Calculated properties

Compound & System & Method & Remark & Result \\
\hline
polar o-HfO$_{2}$ with 6.25% of the cations replaced by Ce & (111) film with ε$_{xx}$ = ε$_{yy}$ = +2% in the film plane, one Hf$_{30}$Ce$_{2}$O$_{64}$ SQS supercell, all polar units switched together via the tetragonal phase & LDA & the same calculation in r2SCAN+rVV10 missed its lab check; real films switch at far lower fields & ideal coercive field from the steepest point of the switching energy profile, forward 12.5 MV/cm; intrinsic switching field from the maximum slope of the energy path, backward 12.2 MV/cm \\
perovskite SrTiO3 with 1 Sc for Ti and 1 Ta for Ti in 4 formula units & lowest arrangement found, stress-free, space group P1, pseudocubic axes a ≤ b ≤ c, single domain at 0 K and fixed strain & r²SCAN+rVV10 with PBEsol's Born charges and ε∞ & this method missed its lab check; functionals disagree over twofold along one direction; functionals disagree on how polar it is; the cell is polar, so this may be a frozen ferroelectric's response; its symmetry isn't settled; omits the quantum motion that keeps real SrTiO3 non-polar & static relative permittivity ε$_{r}$ (lowest principal value) 68.2; intermediate principal component of the diagonalized static dielectric tensor 77.9; largest principal static dielectric constant 119 \\
a 5-atom Cu cluster on α-cristobalite SiO2(101) with 4.9 NH2 per nm² & lowest form found, unreacted with the surface & rev-vdW-DF2 & the same calculation in r2SCAN+rVV10 missed its lab check; may include a change of the surface itself; the surface is metastable, as it has a lower form & energy gain per atom on clustering of isolated adatoms (positive if clustering is favourable) 1.29 eV; energy to remove one atom from the cluster as an isolated adatom 1.41 eV; E$_{form}$ per atom (vs. bulk metal) 1.53 eV; mean adsorption energy per atom relative to free atoms (positive = exothermic) 2.07 eV; E_3 + E_2 − E$_{N}$ (adsorbed clusters, N the total number of atoms) 1.14 eV \\
In_Al substitutional defect at the 180° DW on (21-30) in wz-AlN & an IDB* broken by a kink at every 2.5 cells, which steps forward by shifting these kinks along, carrying one defect of charge 0 on every 82 Å² of wall & LDA on r²SCAN+rVV10 geometries & not checked against measurements & ΔE‡ of the domain-wall step through the defect, easier direction 0.919 eV; harder-direction activation barrier for a domain-wall step across the defect 0.930 eV; ΔE$_{barrier}$ for the DW to pass the defect, overall, easier direction 1.220 eV; overall DW propagation barrier across the defect site (harder direction) 1.227 eV; domain-wall motion barrier without the defect, for the same wall area 0.976 eV \\
gas-phase reaction InMe2(OiPr) + HF → InMeF(OiPr) + CH4 & - & ωB97M(2)//PBE0-D3(BJ) & not checked against measurements & enthalpy of reaction at 298 K -96.5 kJ/mol \\
adsorbate-free Ru(0001) & Si atom (in Cl2Si; bonded to 2 Cl, and to 3 Ru of the surface) of reacted Si2Cl6 (split into ClSi (on Ru), 3 × Cl (on Ru) and Cl2Si (on Ru)), adsorption density 0.99 nm⁻² & RPBE ΔSCF on r²SCAN+rVV10 geometries & its lab check passed, but had no case like this; other products may be lower & binding energy E$_{b}$ of the silicon 2p3/2 level with respect to the Fermi energy after calibration to one experimental line 100.58 eV \\
N_O in amorphous In-Ga-Zn-O (In:Ga:Zn = 2:1:3) & 3-fold O site, pre-defect distances 1.88/1.92 Å to Zn and 2.04 Å to In & r2SCAN & a learned potential made the glass; not checked against measurements, and a related check on crystals missed; a single hole may be bound too weakly; one site in one model; includes a lasting rearrangement of the glass & (0/+1) level's depth below the conduction band minimum -0.22 eV; (0/+1) level relative to the valence band maximum 1.41 eV \\
non-crystalline SiCN hydrogenated to 39 at.% H (cell formula Si$_{36}$N$_{22}$C$_{28}$H$_{54}$) & reaction Si-H + H2 → Si-H + H2 of one molecule with one Si-H bond, at a representative 1.5 Å Si–H bond, with the attacked Si coordinated by 1 H, 1 N and 2 C, and the leaving H by 1 Si & r²SCAN+rVV10 & the glass is a bond-switching model & ZPVE contribution to the reactant-complex energy (w.r.t. the infinitely separated molecule and glass) 0.02 eV \\
SnS-structured monolayer GeSe & uniform polarization reversal at fixed lattice & r2SCAN & not checked against measurements; the gap closes away from the polar form, so it's sensitive to the k-mesh & FE switching barrier height 500.38 meV per 4-atom cell \\
gas-phase dissociation GaMeI → GaI + CH3 & - & PBE0-D3(BJ)//ωB97X-D3(BJ) & not checked against measurements & 0 K bond dissociation energy 0.98 eV \\
amorphous 2:1:1 indium-gallium-zinc oxide & In atom (neighbours O at 2.07, 2.16, 2.22, 2.31 and 2.42 Å; H at 1.88 Å; nearest metal Zn at 3.01 Å; 1.88 Å from the defect) at an O vacancy holding two H (charge 0; as two H on metals; the missing O was bonded to 2 In and 2 Zn; nearest metals Zn at 2.0 Å, In at 2.1 Å, In at 2.2 Å, Zn at 2.5 Å and Zn at 3.4 Å) & r²SCAN ΔSCF & not checked against measurements; a learned potential made the glass & In 3d core-level binding energy shift relative to the In average in the defect-free film 0.17 eV \\
low-density amorphous InGaZnO$_{4}$ (5.24 g/cm³) & H on metal at an O vacancy holding one H (charge -1; with two electrons trapped on metals) & LAK on r²SCAN geometries & such values missed their lab check, which had only other elements; a learned potential made the glass; some sites may ionize in a larger cell; some sites include a lasting rearrangement of the glass; most sites are probably less stable than at charge +1 & size of the quadrupole coupling C_Q of ²H (mean over the 6 sites where it's bonded to 1 In and 1 Zn) 0.064 MHz \\